[r2SCAN+SOC] orthorhombic In4CuAg (space group #66), neutral Cu self-interstitial (Cu_i), 36-atom cell: density of electronic states g(E) within roughly 0.4 eV on either side of the Fermi level = 0.329 states/eV per atom
[HSE06+D3(BJ)] hexagonal V2WTaS8 (space group #187), P substituting for S (P_S) (site 4 of 4), 1 in 24 (remark: doubtful: the run may have ended in a false, metastable or unconverged electronic or spin state): density of electronic states g(E) within roughly 0.4 eV on either side of the Fermi level = 0.224 states/eV per atom, spin polarisation in the vicinity of the Fermi level = 3.86 %, total spin magnetic moment of the cell = 6.026 Bohr magnetons
[WC] rhombohedral PbLi2GeCl6 (space group #146): calculated largest energy gap near the Fermi level = 3.702 eV, calculated energy separation between the highest filled and lowest empty states = 3.702 eV
[DFT (PBEsol)] orthorhombic Ga2Zn4Y (space group #65): enthalpy of formation = -0.31 eV/atom
[DFT (r2SCAN)] Na2InGaSe4 (space group I-4), (100) surface, 10.1 Å film: surface formation energy = 0.46 J/m^2
[DFT (LDA)] rhombohedral Al9Cu4Pt2 (space group #146), Pb substituting for Pt (Pb_Pt) (site 2 of 2), 1 in 4 (remark: doubtful: it includes the strain energy of another functional's geometry): energy of substitution = 5.37 eV
[hybrid DFT (HSE06)] PdNi2P (space group Cmcm), (001) surface, 9.7 Å film: E_vac − EF = 4.32 eV
[hybrid DFT (HSE06)] tetragonal HgLiCsSe2 (space group #119), Co substituting for Li (Co_Li), 1 in 5 (remark: doubtful: the moment doesn't fit the electron count, so bands are partly filled on this k-mesh): calculated largest energy gap near the Fermi level = 1.462 eV, calculated energy separation between the highest filled and lowest empty states = 0.000 eV, total spin magnetic moment of the cell = 2.5 Bohr magnetons, maximum site-projected spin moment = 2.592 Bohr magnetons
[DFT (LDA)] monoclinic Sn4Ir4ZrHf3 (space group #6): calculated band gap = 0.00 eV
[DFT (r2SCAN)] rhombohedral Cd3Mg2S4Te (space group #160), (11-20) surface, 6.3 Å film: electron affinity = 3.67 eV
[hybrid DFT (HSE06)] tetragonal V5S4 (space group #87), (101) surface, 8.8 Å film (remark: doubtful: it includes the strain energy of another functional's geometry): surface formation energy = 1.64 J/m^2
[DFT (PBEsol)] MnB (space group Cmcm), Be substituting for Mn, 1 in 12: energy of substitution = 1.10 eV